Relaxed structures from a DFT study of interstitial O near the interface of amorphous SiO2 on amorphous InGaZnO4

They can include metastable forms and reference structures, such as a clean host or a free molecule. Learned potentials proposed many of the starting structures, and made any amorphous part.

A periodic cell (Ga20In20O151Si35Zn20, charge +1, net moment 1 μB), relaxed in r2SCAN:
246
Lattice="11 0 0 0 11 0 0 0 26.3236" pbc="T T T"
Si 9.309 10.109 0.095
O 4.735 10.312 0.083
O 7.617 9.998 0.185
O 9.77 0.579 0.414
O 6.716 1.916 0.421
Zn 0.464 5.817 0.535
O 1.548 7.511 0.512
Zn 8.834 2.167 0.575
O 4.641 3.783 0.57
Ga 6.268 0.181 0.733
O 2.154 2.549 0.712
O 2.077 10.456 0.817
In 5.407 5.822 0.921
O 9.562 6.058 0.97
O 6.649 7.49 1.144
O 9.999 9.078 1.173
In 8.642 7.594 1.884
Ga 0.901 8.775 1.874
Zn 2.999 3.912 1.96
O 9.019 3.296 2.121
In 1.886 1.062 2.178
O 1.063 4.786 2.168
O 6.042 10.822 2.502
O 4.287 5.448 2.673
Zn 4.608 9.422 2.681
Ga 10.659 3.682 2.805
O 2.701 8.504 2.819
O 10.939 7.552 3.091
O 5.963 2.888 3.16
O 0.702 10.289 3.153
O 0.413 2.077 3.265
O 3.506 10.979 3.321
O 3.131 2.562 3.421
Zn 7.827 2.568 3.407
O 8.126 8.573 3.646
Zn 3.659 7.031 3.707
Ga 5.527 4.55 3.797
Zn 0.785 5.963 3.837
Zn 7.426 10.339 3.829
O 6.987 5.673 3.906
In 5.029 1.245 4.028
Ga 2.242 9.896 4.114
O 8.513 0.921 4.177
O 5.11 8.272 4.269
O 10.294 4.635 4.416
In 10.603 0.677 4.594
Zn 6.817 7.453 4.824
In 9.918 8.255 4.783
O 2.38 6.231 4.928
Ga 2.525 2.261 5.149
O 6.209 10.925 5.298
O 1.68 0.621 5.392
In 8.351 4.978 5.387
O 4.738 4.63 5.454
O 7.242 3.197 5.576
O 2.595 9.123 5.7
O 10.123 10.013 5.772
O 4.203 1.872 5.936
O 8.56 7.005 5.866
Zn 5.055 9.367 5.964
O 1.776 3.669 6.076
O 0.172 7.152 6.113
O 10.101 1.949 6.23
Zn 10.837 3.748 6.176
In 7.914 1.266 6.302
Ga 3.1 5 6.276
Ga 1.925 7.568 6.377
Ga 5.578 3.523 6.757
O 6.146 7.974 6.997
In 1.99 10.61 7.247
O 9.469 4.819 7.26
O 3.139 6.546 7.373
Ga 9.943 6.702 7.464
O 6.123 1.869 7.606
O 4.227 10.118 7.59
Ga 4.549 0.939 7.719
O 6.536 4.902 7.707
Zn 9.899 9.994 7.698
O 3.89 3.995 7.801
O 7.875 10.676 7.839
Ga 7.435 8.816 8.004
Zn 5.301 6.484 8.078
Zn 10.475 1.827 8.233
O 1.521 8.764 8.15
O 2.808 1.293 8.33
O 8.569 2.234 8.345
O 9.185 8.234 8.261
O 0.281 0.093 8.434
Ga 7.92 3.988 8.61
Ga 2.547 3.093 8.668
O 0.297 6.262 8.755
O 0.698 3.299 8.866
Ga 7.082 1.183 9.218
In 2.179 7.19 9.288
Ga 10.782 4.748 9.614
O 4.334 7.416 9.644
O 5.171 0.558 9.676
In 4.809 9.471 9.724
O 6.838 8.823 9.763
O 6.815 3.047 9.943
O 8.935 4.916 9.878
O 2.68 5.251 9.978
Zn 0.929 9.698 9.955
O 3.352 2.929 10.415
Zn 5.177 3.736 10.652
O 2.899 10.007 10.733
O 7.769 0.5 10.807
O 6.188 5.664 10.752
O 10.364 10.262 10.89
In 3.31 0.974 10.957
O 3.531 5.297 10.996
In 8.42 9.463 10.998
O 1.394 7.999 11.115
Ga 7.964 5.708 11.277
O 9.793 2.443 11.386
O 0.421 4.891 11.361
Ga 4.894 6.736 11.442
Zn 1.891 3.61 11.624
O 8.911 7.23 11.708
Ga 10.623 0.862 11.802
In 7.768 2.386 11.782
O 1.349 1.62 11.899
O 4.834 8.482 12.085
O 5.692 2.525 12.303
In 0.238 6.834 12.384
Zn 10.19 3.9 12.628
O 7.875 4.413 12.625
In 2.735 8.878 12.753
O 7.671 9.438 12.971
O 3.616 1.091 13.083
O 4.658 5.613 13.129
O 2.28 6.768 13.341
O 9.992 0.062 13.41
O 2.476 4.05 13.446
Si 5.122 1.523 13.529
O 5.974 0.138 13.568
Zn 8.585 7.817 13.63
Ga 5.82 9.181 13.574
O 10.242 5.543 13.701
O 10.484 8.376 13.659
O 1.425 10.18 13.745
Zn 7.963 0.134 13.904
Si 3.165 5.487 13.872
In 1.876 1.949 14.04
In 6.161 4.171 13.967
O 8.224 2.045 14.058
O 10.847 2.697 14.078
Si 10.885 9.875 14.125
O 6.642 7.674 14.415
O 4.116 9.201 14.51
O 5.214 2.51 14.77
Si 9.502 2.525 14.979
Si 9.789 5.447 15.249
O 9.113 4.007 15.539
O 3.421 5.551 15.471
O 8.686 6.649 15.47
O 6.429 5.256 15.614
Si 7.025 6.714 15.675
O 10.396 9.995 15.687
O 2.11 2.007 16.008
Si 4.086 9.683 16.08
O 9.808 1.526 16.206
O 0.082 5.664 16.158
O 5.426 10.582 16.23
O 7.934 10.782 16.406
O 2.774 10.515 16.485
Si 9.55 10.988 16.642
Si 3.609 5.071 17.012
O 4.424 3.698 17.071
O 6.667 7.412 17.076
O 4.244 8.464 17.11
Si 6.544 0.164 17.226
Si 2.49 0.979 17.167
O 6.34 1.757 17.411
O 2.12 4.915 17.654
Si 0.615 5.497 17.665
O 4.468 6.092 17.94
Si 5.264 7.487 17.896
O 3.817 1.382 18.023
Si 4.99 2.499 17.964
O 1.288 0.879 18.239
O 9.933 10.741 18.176
O 0.598 6.996 18.283
O 10.602 4.545 18.498
O 6.505 10.469 18.684
Si 10.923 0.693 19.057
O 10.089 2.063 19.264
O 5.73 8.051 19.349
O 5.377 3.074 19.433
O 2.621 8.114 19.601
Si 1.18 7.382 19.728
Si 10.345 3.569 19.764
Si 5.884 9.589 19.892
O 4.361 9.977 20.305
O 3.123 3.971 20.42
O 0.246 0.027 20.479
O 0.188 8.39 20.51
O 1.373 6.018 20.558
O 0.656 3.508 20.694
Si 4.704 3.843 20.672
O 9.108 4.103 20.685
O 5.239 5.366 20.857
Si 3.347 8.847 20.859
Si 1.789 4.56 21.089
O 6.74 9.778 21.24
Si 0.617 9.723 21.343
O 2.197 9.613 21.698
O 4.06 7.685 21.753
O 4.958 3.019 22.038
Si 5.017 6.418 22.066
Si 8.821 3.968 22.273
O 6.49 6.963 22.4
O 7.537 3.038 22.536
O 1.944 4.718 22.683
O 10.848 9.802 22.74
O 8.904 8.042 22.841
Si 6.764 10.37 22.769
O 6.078 0.834 22.862
Si 6.108 2.431 23.001
O 10.162 3.425 22.989
O 8.544 5.412 23.018
O 8.346 10.612 23.082
Si 7.855 6.886 23.215
O 4.387 5.586 23.337
Si 9.438 9.476 23.409
O 6.098 9.373 23.832
Si 2.936 5.074 23.892
O 5.774 2.882 24.526
Si 10.572 3.445 24.56
O 2.365 6.356 24.725
O 0.745 2.362 24.804
O 2.984 3.71 24.782
O 7.571 6.928 24.824
O 9.677 9.424 24.998
O 2.992 0.938 25.137
O 2.827 9.105 25.079
O 10.907 4.938 25.152
O 9.134 3.18 25.306
Si 2.25 2.39 25.419
In 8.705 5.273 25.623
In 6.191 8.467 25.632
Si 2.753 7.592 25.704
Si 3.139 10.491 25.905
Si 5.943 3.23 26.094
O 4.306 7.303 26.189
O 6.878 4.566 26.313

A periodic cell (Ga20In20O151Si35Zn20, charge +2), relaxed in r2SCAN:
246
Lattice="11 0 0 0 11 0 0 0 26.3236" pbc="T T T"
Si 9.337 10.091 0.116
O 4.736 10.285 0.111
O 7.643 9.976 0.198
O 6.737 1.891 0.422
O 9.798 0.551 0.494
Zn 0.468 5.794 0.527
O 1.573 7.477 0.532
Zn 8.856 2.142 0.562
O 4.655 3.746 0.577
Ga 6.286 0.154 0.73
O 2.151 2.493 0.719
O 2.079 10.397 0.818
In 5.428 5.8 0.895
O 9.568 6.028 0.99
O 6.644 7.483 1.165
O 10.023 9.037 1.176
Zn 3.047 3.867 1.928
In 8.638 7.577 1.882
Ga 0.935 8.766 1.865
O 9.111 3.227 2.147
O 1.1 4.733 2.145
In 1.894 1.007 2.176
O 6.057 10.812 2.505
O 4.353 5.421 2.668
Zn 4.618 9.413 2.687
Ga 10.734 3.624 2.841
O 2.728 8.485 2.853
O -0.001 7.526 3.095
O 0.734 10.283 3.145
O 6.05 2.867 3.178
O 3.508 10.961 3.34
O 0.543 2.076 3.407
Zn 7.897 2.49 3.391
O 3.193 2.565 3.424
Zn 3.725 7.007 3.668
O 8.17 8.56 3.667
Ga 5.611 4.541 3.772
Zn 0.839 5.924 3.757
Zn 7.427 10.311 3.839
O 7.062 5.668 3.91
In 5.043 1.243 3.999
O 8.566 0.862 4.207
Ga 2.248 9.872 4.155
O 5.142 8.261 4.285
O 10.399 4.58 4.47
In 10.643 0.635 4.646
In 9.969 8.205 4.777
O 2.444 6.114 4.862
Zn 6.854 7.436 4.859
Ga 2.518 2.208 5.109
O 6.21 10.944 5.287
O 1.737 0.558 5.427
O 4.822 4.608 5.439
In 8.451 4.979 5.365
O 7.314 3.222 5.624
O 2.574 9.033 5.735
O 10.452 9.896 5.776
O 4.206 1.884 5.9
O 8.617 6.991 5.881
Zn 5.099 9.364 5.968
O 0.2 7.068 6.139
Ga 1.958 7.411 6.242
In 7.915 1.267 6.312
O 10.101 1.927 6.271
O 1.886 3.563 6.275
Zn 10.885 3.71 6.27
Ga 3.212 4.948 6.256
Ga 5.702 3.578 6.747
O 6.242 7.99 6.963
O 9.499 4.828 7.319
In 1.996 10.484 7.273
O 3.025 6.424 7.354
Ga 10.001 6.7 7.519
O 4.25 10.17 7.549
Ga 4.5 0.995 7.593
O 6.119 1.873 7.593
Zn 9.986 9.939 7.649
O 8.091 10.62 7.606
O 6.605 4.974 7.713
O 4.022 3.963 7.875
Ga 7.531 8.883 7.914
O 2.767 1.282 8.299
Zn 10.369 1.766 8.28
O 9.235 8.206 8.302
O 0.295 0.1 8.439
O 8.501 2.274 8.429
Ga 2.412 3.088 8.389
Zn 5.714 6.663 8.379
O 1.61 8.75 8.443
Ga 7.981 4.064 8.601
O 0.587 3.318 8.747
O 0.333 6.275 8.876
Ga 6.873 1.456 9.33
In 2.336 6.961 9.272
O 4.365 7.664 9.494
Ga 10.756 4.719 9.631
O 6.857 9.006 9.645
O 5.057 0.706 9.682
In 4.807 9.633 9.728
O 6.644 3.281 9.924
Zn 4.888 4.188 9.852
O 8.923 4.95 9.945
Zn 0.917 9.801 9.915
O 3.151 3.141 10.211
O 6.174 6.04 10.48
O 3.417 5.636 10.59
O 7.69 0.655 10.787
In 3.146 1.2 10.761
O 2.793 10.151 10.779
In 8.343 9.621 10.947
O 10.358 10.223 10.921
Ga 7.829 5.791 11.235
O 0.447 4.959 11.348
Ga 4.705 6.834 11.329
O 9.749 2.474 11.398
O 1.553 7.687 11.371
Zn 2.299 4.309 11.484
O 8.836 7.277 11.722
Ga 10.568 0.871 11.795
In 7.712 2.582 11.776
O 1.29 1.547 11.91
O 4.883 8.643 12.02
O 5.684 2.434 12.318
In 10.837 6.834 12.297
O 2.537 7.561 12.425
Zn 10.496 3.793 12.612
O 7.612 4.564 12.585
O 7.666 9.499 12.929
In 3.005 9.787 12.877
O 3.611 0.917 12.967
O 4.541 5.701 13.085
O 9.903 0.091 13.401
O 2.47 4.025 13.416
O 2.014 6.641 13.426
Si 5.088 1.473 13.501
O 10.48 8.434 13.64
Ga 5.852 9.17 13.557
O 5.94 0.105 13.702
O 10.185 5.452 13.689
Zn 8.543 7.925 13.69
Zn 7.915 0.222 13.875
In 6.013 4.127 13.912
Si 3.176 5.4 13.92
O 1.333 10.403 13.907
In 1.814 1.902 13.971
O 8.168 2.132 14.05
O 10.822 2.68 14.145
Si 10.806 9.94 14.157
O 6.638 7.71 14.422
O 4.124 9.212 14.567
O 4.973 2.502 14.715
Si 9.443 2.546 15.006
Si 9.747 5.431 15.248
O 8.643 6.638 15.435
O 6.343 5.252 15.528
O 3.357 5.565 15.495
O 9.077 4.011 15.605
Si 6.98 6.684 15.652
O 10.272 9.98 15.694
O 2.155 1.995 15.922
O 0.045 5.689 16.147
O 9.731 1.518 16.21
Si 4.064 9.683 16.154
O 5.377 10.589 16.326
O 2.736 10.501 16.523
O 7.873 10.779 16.469
Si 9.48 10.991 16.679
Si 2.462 1.004 17.134
O 4.394 3.71 17.061
Si 3.563 5.067 17.053
O 6.629 7.349 17.069
O 4.215 8.425 17.127
Si 6.505 0.184 17.293
O 6.301 1.782 17.419
O 2.068 4.905 17.655
Si 0.565 5.506 17.664
Si 5.247 7.463 17.918
O 3.768 1.407 18.022
Si 4.948 2.514 17.973
O 4.426 6.081 17.976
O 1.223 0.965 18.163
O 9.915 10.747 18.198
O 0.577 6.998 18.291
O 10.554 4.551 18.49
O 6.479 10.514 18.76
Si 10.91 0.723 19.048
O 10.047 2.072 19.282
O 5.736 8.053 19.348
O 5.337 3.092 19.436
O 2.603 8.089 19.629
Si 1.144 7.387 19.743
Si 10.318 3.58 19.767
Si 5.867 9.582 19.931
O 4.339 9.95 20.337
O 0.312 0.056 20.449
O 3.111 4.037 20.425
O 0.157 8.423 20.493
O 1.301 6.032 20.598
O 0.645 3.513 20.674
Si 4.687 3.86 20.686
O 9.093 4.125 20.698
O 5.266 5.365 20.882
Si 3.326 8.82 20.891
Si 1.758 4.575 21.1
Si 0.608 9.744 21.332
O 6.723 9.741 21.28
O 2.174 9.582 21.728
O 4.05 7.66 21.778
O 4.929 3.016 22.041
Si 5.017 6.404 22.097
Si 8.807 3.967 22.283
O 7.515 3.045 22.536
O 6.479 6.962 22.457
O 1.921 4.692 22.698
O 10.807 9.854 22.708
O 6.053 0.83 22.846
Si 6.736 10.364 22.796
O 8.902 8.047 22.872
Si 6.088 2.425 22.994
O 10.15 3.407 22.988
O 8.544 5.407 23.05
O 8.31 10.61 23.131
Si 7.86 6.884 23.245
O 4.376 5.553 23.351
Si 9.431 9.492 23.421
Si 2.925 5.035 23.901
O 6.054 9.387 23.869
O 5.766 2.858 24.529
Si 10.569 3.417 24.555
O 2.359 6.311 24.748
O 0.735 2.328 24.808
O 2.975 3.67 24.793
O 7.588 6.926 24.858
O 9.719 9.451 25.004
O 2.984 0.893 25.141
O 2.84 9.064 25.077
O 10.905 4.909 25.155
O 9.131 3.155 25.305
Si 2.241 2.345 25.419
In 8.72 5.255 25.625
In 6.196 8.452 25.644
Si 2.764 7.554 25.707
Si 3.146 10.447 25.904
Si 5.955 3.199 26.092
O 4.32 7.27 26.183
O 6.891 4.535 26.315

A periodic cell (Ga20In20O151Si35Zn20, charge +2), relaxed in r2SCAN:
246
Lattice="11 0 0 0 11 0 0 0 26.3236" pbc="T T T"
O 6.888 4.559 0.029
Si 9.33 10.102 0.109
O 4.703 10.303 0.117
O 7.638 10.002 0.19
O 6.719 1.914 0.415
O 9.811 0.56 0.475
Zn 8.858 2.14 0.474
Zn 0.456 5.822 0.525
O 1.557 7.499 0.505
O 4.633 3.777 0.56
Ga 6.267 0.17 0.698
O 2.097 2.523 0.668
O 2.037 10.409 0.756
In 5.416 5.824 0.922
O 9.556 6.027 1.004
O 6.649 7.499 1.163
O 9.999 9.053 1.178
Ga 0.918 8.787 1.836
Zn 3.01 3.91 1.874
In 8.636 7.592 1.885
In 1.849 1.029 2.103
O 9.132 3.205 2.073
O 1.085 4.775 2.152
O 6.034 10.842 2.477
Zn 4.557 9.448 2.612
O 4.329 5.456 2.679
Ga 10.708 3.675 2.822
O 2.682 8.522 2.815
O 10.963 7.53 3.055
O 0.705 10.347 3.066
Zn 7.87 2.467 3.248
O 6.049 2.931 3.175
O 3.184 2.593 3.324
O 3.46 10.994 3.261
O 0.563 2.147 3.424
Zn 3.665 7.054 3.676
O 8.129 8.57 3.683
Ga 5.558 4.576 3.813
Zn 0.817 5.954 3.805
In 4.985 1.293 3.889
O 7.032 5.684 3.947
Zn 7.346 10.317 3.857
Ga 2.198 9.927 4.119
O 8.497 0.888 4.18
O 5.129 8.293 4.212
O 10.306 4.592 4.45
In 10.586 0.672 4.556
In 9.931 8.151 4.747
O 2.408 6.199 4.873
Zn 6.802 7.444 4.852
Ga 2.413 2.271 4.978
O 6.088 0.014 5.254
O 1.707 0.593 5.363
In 8.387 4.979 5.403
O 4.761 4.677 5.475
O 10.582 9.865 5.6
O 7.187 3.267 5.718
O 2.621 9.079 5.669
O 4.152 1.989 5.766
Zn 5.036 9.337 5.893
O 8.575 7.019 5.951
O 1.804 3.605 6.145
O 0.181 6.991 6.058
Zn 10.832 3.68 6.241
Ga 3.099 4.987 6.216
In 7.793 1.329 6.297
O 10.024 1.892 6.254
Ga 1.893 7.543 6.368
Ga 5.588 3.618 6.793
O 6.193 7.956 6.959
In 1.896 10.507 7.221
Ga 4.396 0.989 7.305
O 9.462 4.81 7.318
O 3.021 6.435 7.346
Zn 9.84 10.141 7.303
O 7.982 10.515 7.332
Ga 10.018 6.674 7.475
O 4.253 10.169 7.492
O 5.957 1.849 7.676
O 6.535 4.959 7.8
Ga 7.588 8.782 7.822
O 3.915 3.941 7.899
O 1.513 8.597 8.081
O 2.753 1.232 8.171
O 0.171 0.036 8.339
Zn 10.279 1.757 8.297
O 9.378 8.281 8.267
O 8.384 2.221 8.404
Zn 5.718 6.643 8.448
Ga 2.39 2.992 8.488
Ga 7.92 4.016 8.639
O 0.559 3.271 8.734
O 0.33 6.252 8.855
In 2.364 6.935 9.255
Ga 6.648 1.478 9.429
Zn 0.128 9.231 9.385
O 4.366 7.633 9.547
O 6.881 8.966 9.54
In 4.847 9.585 9.495
Ga 10.758 4.698 9.626
Zn 4.807 4.128 9.842
O 4.958 0.574 9.929
O 6.567 3.285 9.982
O 8.928 4.841 9.969
O 3.131 2.985 10.272
O 2.664 9.95 10.422
O 3.435 5.586 10.595
O 6.259 6.117 10.562
O 7.617 0.67 10.765
O 1.25 8.097 10.847
O 10.204 10.187 10.776
In 8.232 9.651 10.93
In 3.18 1.035 10.995
O 0.535 4.939 11.308
Ga 7.909 5.748 11.3
O 9.809 2.371 11.402
Ga 4.737 6.717 11.436
O 1.93 9.269 11.437
Zn 2.37 4.232 11.533
Ga 10.612 0.727 11.749
O 9.009 7.169 11.724
In 7.772 2.541 11.837
O 1.325 1.364 11.953
O 4.641 8.419 12.301
O 5.756 2.352 12.406
In 0.106 6.786 12.362
Zn 10.602 3.715 12.583
O 7.627 4.507 12.628
O 7.632 9.409 12.89
O 3.643 0.899 13.072
O 4.547 5.587 13.105
O 2.16 6.729 13.374
O 10.001 10.941 13.375
O 2.43 4.043 13.461
In 2.806 8.732 13.484
Si 5.13 1.396 13.586
Zn 8.584 7.811 13.589
Ga 5.831 9.107 13.635
O 10.28 5.363 13.656
O 10.529 8.308 13.684
O 5.976 0.012 13.783
Zn 7.966 0.112 13.875
In 5.977 4.09 13.945
Si 3.108 5.464 13.928
In 1.914 1.825 14.011
O 8.281 2 14.041
O 10.917 2.577 14.107
O 1.421 10.13 14.067
Si 10.844 9.81 14.214
O 6.718 7.645 14.417
O 5.056 2.425 14.805
O 4.259 9.082 14.866
Si 9.551 2.454 14.984
Si 9.827 5.353 15.212
O 8.71 6.543 15.409
O 3.408 5.611 15.505
O 9.179 3.921 15.57
O 6.394 5.205 15.555
Si 7.059 6.627 15.656
O 10.223 9.873 15.715
O 2.172 1.941 15.974
O 0.117 5.652 16.117
O 9.861 1.442 16.197
Si 4.16 9.711 16.387
O 5.41 10.7 16.425
O 7.914 10.81 16.538
O 2.783 10.473 16.685
Si 9.528 10.946 16.707
O 4.423 3.727 17.067
Si 3.628 5.109 17.056
O 6.723 7.333 17.065
Si 2.506 1.008 17.22
Si 6.573 0.237 17.383
O 4.37 8.537 17.435
O 6.377 1.832 17.524
Si 0.611 5.515 17.647
O 2.136 4.975 17.682
Si 4.992 2.557 18.004
O 4.529 6.093 17.982
Si 5.406 7.443 18.01
O 3.819 1.445 18.079
O 9.998 10.721 18.217
O 1.281 1.004 18.266
O 0.557 7.008 18.276
O 10.607 4.537 18.456
O 6.556 10.507 18.82
Si 10.932 0.74 19.084
O 10.04 2.078 19.27
O 5.954 7.988 19.442
O 5.356 3.16 19.461
O 2.593 8.054 19.632
Si 10.34 3.587 19.74
Si 1.115 7.397 19.735
Si 5.952 9.544 19.973
O 4.396 9.872 20.297
O 3.125 4.132 20.437
O 0.285 0.1 20.51
O 0.156 8.465 20.476
O 1.221 6.044 20.603
O 0.667 3.506 20.654
Si 4.693 3.909 20.707
O 9.111 4.16 20.651
O 5.318 5.392 20.92
Si 3.333 8.804 20.869
Si 1.741 4.605 21.096
Si 0.622 9.766 21.339
O 6.758 9.769 21.34
O 2.2 9.615 21.687
O 4.024 7.652 21.79
O 4.906 3.037 22.052
Si 5.019 6.427 22.123
Si 8.803 4.015 22.231
O 7.505 3.1 22.488
O 6.452 7.03 22.516
O 1.901 4.722 22.695
O 10.85 9.838 22.736
Si 6.771 10.415 22.837
O 6.085 0.878 22.867
O 10.145 3.459 22.943
O 8.895 8.088 22.86
Si 6.094 2.475 22.986
O 8.538 5.453 22.991
Si 7.866 6.918 23.239
O 8.351 10.657 23.163
O 4.373 5.56 23.362
Si 9.453 9.513 23.428
Si 2.918 5.043 23.892
O 6.074 9.463 23.92
O 5.792 2.921 24.521
Si 10.554 3.448 24.509
O 0.711 2.345 24.748
O 2.97 3.666 24.762
O 2.358 6.31 24.754
O 7.619 6.941 24.859
O 2.846 9.066 25.043
O 9.726 9.442 25.012
O 2.966 0.905 25.105
O 9.103 3.175 25.238
O 10.886 4.923 25.152
Si 2.213 2.353 25.372
In 8.711 5.265 25.634
In 6.206 8.45 25.643
Si 2.761 7.565 25.695
Si 3.126 10.457 25.867
Si 5.946 3.235 26.091
O 4.316 7.29 26.188

A periodic cell (Ga20In20O151Si35Zn20, charge +1, net moment 1 μB), relaxed in r2SCAN:
246
Lattice="11 0 0 0 11 0 0 0 26.3236" pbc="T T T"
Si 9.333 10.096 0.082
O 4.733 10.3 0.103
O 7.638 9.995 0.167
O 9.801 0.562 0.418
O 6.748 1.911 0.463
Zn 0.475 5.801 0.535
O 1.559 7.493 0.506
Zn 8.862 2.148 0.596
O 4.651 3.763 0.576
Ga 6.285 0.172 0.718
O 2.128 2.536 0.701
O 2.066 10.441 0.799
In 5.427 5.814 0.918
O 9.577 6.037 0.981
O 6.696 7.464 1.139
O 10.017 9.054 1.148
Zn 3.006 3.917 1.931
In 8.679 7.577 1.922
Ga 0.903 8.774 1.866
O 9.065 3.264 2.146
In 1.859 1.047 2.162
O 1.083 4.791 2.18
O 6.029 10.85 2.483
Zn 4.564 9.464 2.622
O 4.292 5.472 2.655
Ga 10.688 3.693 2.838
O 2.656 8.519 2.813
O 10.919 7.546 3.086
O 0.689 10.316 3.138
O 5.995 2.94 3.154
O 3.471 10.988 3.313
O 0.48 2.114 3.356
O 3.159 2.568 3.368
Zn 7.847 2.586 3.437
Zn 3.656 7.064 3.693
O 8.159 8.626 3.655
Ga 5.554 4.606 3.774
Zn 7.392 10.37 3.82
O 7.011 5.74 3.875
Zn 0.804 5.982 3.862
In 4.992 1.301 3.963
Ga 2.213 9.9 4.13
O 8.534 0.918 4.197
O 5.1 8.328 4.185
O 10.294 4.66 4.428
In 10.611 0.684 4.63
Zn 6.807 7.522 4.797
In 9.951 8.264 4.802
O 2.395 6.284 4.929
Ga 2.464 2.291 5.069
O 6.158 0.012 5.245
O 1.696 0.634 5.409
O 4.757 4.723 5.425
In 8.367 5.055 5.369
O 7.271 3.267 5.559
O 2.619 9.121 5.707
O 10.415 9.963 5.796
O 4.154 1.956 5.872
O 8.57 7.065 5.877
Zn 4.998 9.462 5.87
O 1.738 3.715 5.97
O 0.196 7.12 6.139
Zn 10.818 3.76 6.211
Ga 3.074 5.009 6.217
In 7.885 1.318 6.293
O 10.077 1.955 6.276
Ga 1.926 7.606 6.482
Ga 5.592 3.636 6.726
O 6.139 8.055 6.82
O 9.455 4.866 7.274
In 1.966 10.608 7.259
O 3.116 6.489 7.405
O 6.094 1.959 7.545
Ga 9.986 6.725 7.505
O 4.199 10.284 7.498
Ga 4.455 1.113 7.594
O 6.538 5.02 7.649
O 7.984 10.624 7.58
O 3.869 4.01 7.724
Zn 9.9 10.01 7.669
Zn 5.243 6.59 7.873
Ga 7.456 8.834 7.851
O 1.622 8.705 8.187
Zn 10.421 1.834 8.269
O 9.183 8.229 8.28
O 2.765 1.401 8.399
O 8.498 2.324 8.396
O 0.28 0.099 8.463
Ga 7.913 4.118 8.57
Ga 2.551 3.224 8.704
O 0.683 3.359 8.783
O 0.349 6.274 8.816
Ga 6.875 1.443 9.242
In 2.264 7.06 9.422
O 4.419 7.649 9.366
O 5.1 0.756 9.622
Ga 10.798 4.742 9.64
O 6.79 8.962 9.589
In 4.779 9.681 9.567
O 8.946 4.983 9.87
Zn 0.897 9.667 9.897
O 6.698 3.258 9.966
O 3.323 3.256 10.467
O 2.896 10.142 10.583
O 7.736 0.597 10.666
In 3.164 1.189 10.774
O 10.257 10.171 10.83
O 6.198 5.85 10.857
O 3.296 5.941 10.906
In 8.292 9.53 10.88
Zn 5.167 4.032 11.032
Ga 4.81 6.98 11.104
O 1.362 8.13 11.139
O 9.911 2.447 11.333
O 0.474 4.988 11.348
Ga 7.974 5.786 11.26
In 7.897 2.49 11.569
Ga 10.568 0.769 11.675
O 8.886 7.325 11.688
O 1.304 1.294 11.823
Zn 2.354 4.526 11.779
O 4.829 8.617 12.004
In 0.029 6.983 12.236
O 5.957 2.345 12.409
O 8.075 4.411 12.507
Zn 10.451 3.865 12.626
In 2.742 9.233 12.579
O 3.703 0.889 12.861
O 7.545 9.536 12.87
O 4.868 4.724 13.071
O 9.886 0.102 13.377
O 2.535 3.535 13.43
O 1.843 6.386 13.406
Si 5.091 1.448 13.467
O 2.787 7.275 13.592
Zn 8.503 7.954 13.599
Ga 5.761 9.198 13.571
O 10.254 5.569 13.654
O 10.41 8.454 13.675
Zn 7.92 0.226 13.842
O 1.342 10.309 13.812
In 1.754 1.563 13.893
O 5.967 0.189 13.955
In 6.725 3.91 14.029
O 10.838 2.637 14.114
Si 10.794 9.945 14.138
O 8.149 2.174 14.169
Si 3.874 4.051 14.177
O 6.626 7.683 14.379
O 4.093 9.317 14.483
O 4.788 2.656 14.596
Si 9.515 2.568 15.035
Si 9.823 5.511 15.195
O 3.586 5.012 15.44
O 8.684 6.68 15.419
O 9.125 4.073 15.525
O 6.474 5.197 15.527
Si 7.024 6.68 15.614
O 10.363 10.071 15.701
O 2.283 1.784 15.841
O 0.089 5.679 16.147
Si 4.033 9.551 16.099
O 9.727 1.564 16.273
O 5.376 10.381 16.437
O 7.907 10.731 16.441
O 2.712 10.321 16.596
Si 9.5 0.01 16.686
O 6.641 7.324 17.032
O 4.157 8.2 16.96
Si 2.48 0.853 17.124
Si 3.641 4.871 17.059
Si 6.539 0.033 17.304
O 4.435 3.508 17.258
O 6.29 1.624 17.457
O 2.118 4.854 17.621
Si 0.62 5.461 17.646
Si 5.229 7.367 17.838
O 4.503 5.936 17.928
O 1.198 0.936 18.103
O 3.759 1.202 18.09
Si 4.954 2.288 18.123
O 9.895 10.733 18.211
O 0.614 6.952 18.276
O 10.61 4.503 18.485
O 6.601 10.399 18.785
Si 10.927 0.686 19.044
O 10.081 2.037 19.312
O 5.676 7.989 19.276
O 5.358 2.834 19.594
O 2.632 8.081 19.58
Si 1.19 7.353 19.715
Si 10.345 3.554 19.773
Si 5.895 9.486 19.913
O 4.379 9.911 20.321
O 0.37 0.002 20.423
O 3.129 3.942 20.423
O 0.194 8.369 20.483
O 1.388 5.999 20.56
O 0.656 3.502 20.703
Si 4.692 3.742 20.746
O 9.101 4.089 20.685
O 5.288 5.25 20.887
Si 3.361 8.776 20.857
Si 1.798 4.543 21.095
O 6.73 9.634 21.278
Si 0.647 9.693 21.318
O 4.078 7.589 21.713
O 2.213 9.524 21.714
O 4.88 2.97 22.148
Si 5.048 6.343 22.065
Si 8.801 3.934 22.272
O 6.51 6.921 22.388
O 7.495 3.024 22.519
O 1.964 4.702 22.686
O 10.836 9.812 22.688
O 6.079 0.781 22.821
O 8.927 8.01 22.839
Si 6.754 10.309 22.773
Si 6.095 2.374 23.027
O 10.135 3.374 22.989
O 8.552 5.38 23.02
O 8.334 10.572 23.073
Si 7.874 6.855 23.212
O 4.415 5.545 23.353
Si 9.449 9.456 23.39
Si 2.955 5.048 23.9
O 6.081 9.344 23.857
O 5.8 2.791 24.565
Si 10.568 3.42 24.555
O 2.391 6.335 24.727
O 0.749 2.34 24.779
O 2.994 3.685 24.787
O 7.59 6.906 24.819
O 9.708 9.428 24.976
O 2.997 0.919 25.131
O 10.911 4.915 25.141
O 2.841 9.086 25.073
O 9.139 3.159 25.321
Si 2.246 2.367 25.41
In 8.719 5.257 25.636
In 6.223 8.44 25.648
Si 2.769 7.574 25.706
Si 3.142 10.473 25.9
Si 5.96 3.204 26.118
O 4.323 7.295 26.197
O 6.883 4.552 26.303
